1. Ga3N2P in Cmc21, #36: HSE12s calculated bandgap energy 3.05 eV
2. TiMnPdCd in Pmmm, +0.75% biaxial strain in the (010) plane: PET-OMat-S (machine-learned potential) (remark: doubtful: it relaxed to a cell whose proportions differ from the given one's by over 8%) atomic volume 16.0 A^3/atom
3. Co2Pd3 in C2/m, #12: r2SCAN meta-GGA calculated bandgap energy 0.00 eV
4. Cu3InSe6 in Cmmm: PBEsol+D3(BJ) density of states within about 0.2 eV of the Fermi energy 0.696 states/eV per atom
5. FePtO4 in Imm2, #44: DFT-LDA magnetic moment per atom 0.00 μB/atom
6. MoZrTi2O8 in P422: CHGNet 0.3.0 (machine-learned potential) lowest q = 0 optical phonon frequency ν_opt (minus sign if imaginary) 127.4 cm-1
7. fergusonite lutetium orthoniobate: HSE12s+SOC calculated bandgap energy 5.60 eV
8. Mo4Ru2NiAl9 in P4mm, #99: DFT (PBEsol) atomic volume 14.4 A^3/atom
9. Ge3Sc2Se3Te3 in R3m, #160, external pressure of 4 GPa: r²SCAN+rVV10 change in cell volume -9.339 %
10. CuGePS in R3m, #160: PET-OMAD-S (machine-learned potential) polycrystalline shear modulus in the Voigt-Reuss-Hill approximation 36.62 GPa, aggregate Young's modulus Y (VRH) 96.03 GPa, C11 133.4 GPa, C12 58.79 GPa, C13 52.53 GPa, C33 170.3 GPa
11. RuPdNi2B2 in Fmm2, #42, (010) biaxial strain, ε = -1.6%: SevenNet-0 (machine-learned potential) E_strained − E_unstrained 4.260 meV per atom, average in-plane stress (σxx + σyy)/2 (tensile > 0) -4.105 GPa
12. Sc2LiAgS4 in Ima2, #46: MS2 hole effective mass (harmonic mean over directions) 0.702 m₀
13. Hf4SnS7Se3 in P3m1, #156, uniaxial strain ∥ [11-20]: +2.4%: PET-OMat-S+D3(BJ) (machine-learned potential) atomic volume 22.9 A^3/atom
14. TlZn2I5 in C2, #5, using the CsZn2I5 cell parameters: r2SCAN meta-GGA (remark: doubtful) hole effective mass (harmonic mean over directions) 2.013 m₀
15. Pt2PdSi2 in P4/mbm, #127: r2SCAN meta-GGA calculated bandgap energy 0.00 eV
16. SrBaZrVO6 in F-43m, #216: DFT (PBEsol) atomic volume 12.9 A^3/atom
17. SnMg2S3 in P3m1: HSE06 hybrid DFT density 2.827 g/cm^3, average nearest-neighbour interatomic distance 2.496 Å, unit-cell edge length a 4.028 Å, c-axis lattice parameter 11.02 Å, average nearest-neighbor distance at the 4-coordinate Sn site 2.819 Å
18. Pb2ScBiO6 in R-3, #148, uniaxial strain ∥ [0001]: +1.5%: SevenNet-l3i5+D3(BJ) (machine-learned potential) atomic volume 14.4 A^3/atom
19. CaLaMn4Ge4 in P4/mmm, #123: DFT (PBEsol) (remark: without LO-TO splitting) top zone-centre optical mode 291 cm-1
20. Ga3AlAsBi3 in Pmm2, #25: HSE06 hybrid DFT calculated bandgap energy 0.00 eV
21. Rb3VCO8 in Cm, #8: mTASK calculated bandgap energy 3.31 eV
22. LaNi3PtGa6 in Amm2, #38: r2SCAN meta-GGA enthalpy of formation -0.57 eV atom⁻¹
23. Al2Ga2P3As in P3m1: r2SCAN meta-GGA enthalpy of formation -0.59 eV atom⁻¹
24. CaPd2SiP in I4mm, #107, uniaxial strain ∥ [100]: +1%: DFT (PBEsol) atomic volume 16.7 A^3/atom